Calculated properties

Compound; Symmetry; Case; Functional; Remark; Result
rutile (TiO2); -; Ni-for-Ti substitution, M_tot = 0 μ_B at q = 0, M_tot = 1 μ_B at q = -1; HSE06 + one-dimensional multiphonon theory; "the same atoms are lower as another defect; the spin is unsure; a lower electronic state was found; depends on the cell's size; the host also self-traps holes; other routes probably dominate; such values missed their lab check badly, and real capture can be far faster"; "direct nonradiative multiphonon hole capture cross section at T = 300 K, initial charge state -1 1e-19 cm²; direct nonradiative multiphonon hole capture cross section at T = 150 K, initial charge state -1 5.1e-20 cm²; direct nonradiative multiphonon hole capture cross section at T = 450 K, initial charge state -1 1.5e-19 cm²; hole capture coefficient C_p at 300 K by direct multiphonon capture, initial charge state -1 7.5e-13 cm³/s; activation energy of the hole capture cross section near 300 K for charge state -1 0.03 eV"
MgO; Fm-3m; Cu on Mg's site, net spin 2 μB at charge +1 and 1 μB at charge 0; HSE06 + one-dimensional multiphonon theory; "other routes probably dominate; such values missed their lab check badly, and real capture can be far faster"; "direct nonradiative multiphonon hole capture cross section at T = 300 K, initial charge state 0 1.8e-19 cm²; direct nonradiative multiphonon hole capture cross section at T = 150 K, initial charge state 0 2.4e-19 cm²; direct nonradiative multiphonon hole capture cross section at T = 450 K, initial charge state 0 1.4e-19 cm²; hole capture coefficient C_p at 300 K by direct multiphonon capture, initial charge state 0 1.4e-12 cm³/s; activation energy of the hole capture cross section near 300 K for charge state 0 -0.01 eV"
AlN; -; C-for-Al substitution, N↑ − N↓ equivalent to 1 μB at q = -2 and 0 μB at q = -3, higher-lying local minimum at q = -2; HSE06 + one-dimensional multiphonon theory; "one charge is never the lowest (negative U); such values missed their lab check badly, and real capture can be far faster"; "direct multiphonon electron capture cross-section at 300 K, charge state -2 1.1e-20 cm²; direct multiphonon electron capture cross-section at 150 K, charge state -2 8.1e-22 cm²; direct multiphonon electron capture cross-section at 450 K, charge state -2 3.6e-20 cm²; direct multiphonon electron capture coefficient at 300 K for the defect in charge state -2 2.4e-13 cm³/s; activation energy of the electron capture cross-section near 300 K, charge state -2 0.08 eV"
GaP; -; Ga monovacancy, M_tot = 3 μ_B at q = 0, M_tot = 2 μ_B at q = -1; HISS + one-dimensional multiphonon theory with HSE06 coupling; "the spin is unsure; the carrier changes its orbital on the way; from an extrapolated curve; other routes probably dominate; such values missed their lab check badly, and real capture can be far faster"; direct nonradiative multiphonon hole capture cross section at T = 300 K, initial charge state -1 5.7e-17 cm²